Calculated properties

* RbKTiCl6 (space group F-43m, No. 216), +0.5% uniaxial strain along [001]: PET-OMAD-S (machine-learned potential) mean atomic volume 26.4 Å³/atom
* Hf2SnO6 (space group Immm): SevenNet-0 (machine-learned potential) mean atomic volume 11.1 Å³/atom
* Pb2ZrSnO6 (space group Amm2, No. 38): MACE-MPA-0 (machine-learned potential) lowest q = 0 optical phonon frequency ν_opt (minus sign if imaginary) -73.29 1/cm
* MnPtSb (space group P42/mmc, No. 131): r²SCAN unit-cell parameter a 4.319 angstrom, c lattice constant 6.602 angstrom, density 10.03 g/cc, ⟨dNN⟩ 2.718 angstrom [lab value: MnPtSb (C1b, F-43m): density 10.38 g/cm³ (slowly cooled from 850 C, ordered)]
* ZrNbN2 (space group P4/mmm), +1% biaxial strain in the (001) plane, other dimensions held: MACE-MPA-0 (machine-learned potential) energy relative to the unstrained structure 4.765 meV/atom, avg. in-plane stress (+ = tension) 6.326 GPa
* Hf3Zr5N8 (space group P3m1, No. 156): PBEsol near-Fermi-level density of states (DOS, window half-width ≈ 0.4 eV) 0.258 states/eV per atom
* γ-Ge3N4 (space group Fd-3m): PBEsol (remark: doubtful) harmonic average of the effective mass of holes over crystal directions 0.915 m_0
* AlNbO4 (space group P-4m2, No. 115): PBE (remark: doubtful) harmonic average of the effective mass of holes over crystal directions 1.050 m_0
* CdZnS2 (space group P3m1, No. 156): PET-OMAD-S (machine-learned potential) elastic stiffness constant C44 20.17 GPa, ν (Hill average) 0.342, vL (polycrystal) 4.597 km s⁻¹, transverse elastic wave velocity in the polycrystal 2.251 km s⁻¹, Debye characteristic temperature from elastic data 269.1 K
* In2GaAlO6 (space group R3, No. 146), -1.5% biaxial strain in the (0001) plane: PBEsol (0001) out-of-plane strain 1.254 %
* ZrSiC2 (space group P63mc, No. 186): PBEsol (remark: without LO-TO splitting) highest-frequency Γ mode without LO–TO splitting 797 1/cm
* InGaAlP3 (space group P3m1, No. 156): PBEsol mean atomic volume 21.9 Å³/atom